Calculated properties

GGA-PBEsol predicts that tetragonal Li₂GaBSe₄ (I-4) has an elastic modulus C13 of 40.50 GPa, an elastic modulus C33 of 57.87 GPa, an elastic modulus C44 of 33.24 GPa, a Poisson's ratio (Voigt–Reuss–Hill average) of 0.301, a longitudinal sound velocity v_l (polycrystalline) of 4.208 km/s and a polycrystalline transverse sound velocity of 2.244 km/s. r²SCAN gives TaHf2W3 (P4/mmm) (on the lattice of TaNb2W3) a softest optical mode frequency at q = 0 (negative if unstable) of 60.22 cm-1. GGA-PBEsol gives cadmoselite (cadmium selenide) (at p = 2 GPa) a softest optical mode frequency at q = 0 (negative if unstable) of 24.66 cm-1. HSE predicts that SnGeHgO2Cl2 (Cm) has a calculated E_g (direct) of 3.227 eV. rSCAN predicts that A15 Nb3Sn (Pm-3n) (+2% uniaxial strain along [111]) has a DOS near E_F (about ±0.2 eV) of 1.317 states/eV per atom. GGA-PBEsol predicts that orthorhombic B₆NP₅ (Pmm2) has a reciprocal of the direction-averaged inverse hole effective mass of 0.292 m_e, a Hill-averaged shear modulus G_H of 146.3 GPa, a Young's modulus E in the Hill approximation of 346.6 GPa, a Poisson's ratio (Voigt–Reuss–Hill average) of 0.185 and an empirically estimated Vickers hardness of 22.09 GPa. GGA-PBEsol predicts that tetragonal Y₄InZn (P4/mmm) has a softest optical mode frequency at q = 0 (negative if unstable) of 65.84 cm-1. SCAN predicts that RuCo3Al4 (P4/mmm) has a DOS near E_F (about ±0.2 eV) of 0.295 states/eV per atom. HSE predicts that rhombohedral Ti₂VMo₂ (R-3m) has a calculated electronic band gap of 0.00 eV. optB88-vdW gives rhombohedral AlGeS₂ (R-3m) (remark: doubtful: it includes the strain energy of another functional's geometry) a ΔE_f of -0.81 eV/atom. HSE gives orthorhombic TaAl₂ (Cmmm) (remark: without LO-TO splitting) a highest phonon wavenumber at q = 0 (without LO–TO splitting) of 381 cm-1. GGA-PBEsol predicts that tetragonal RaAuOF (P4/nmm) has a calculated electronic band gap of 0.00 eV.